Simulation summary

When tetragonal Ru2IrNi2Al5 (space group #99) (under uniaxial strain of -3% in the [100] direction) is calculated with GGA-PBEsol, the density of states within about 0.2 eV of the Fermi energy is 0.448 states/eV per atom, the strain-induced change in total energy is 8.131 meV per atom and the stress along the uniaxial loading direction (positive for tension) is -7.138 GPa.
We ran OFR2 on AuAl (space group P213) and found that its density of states within about 0.2 eV of the Fermi energy is 0.182 states/eV per atom.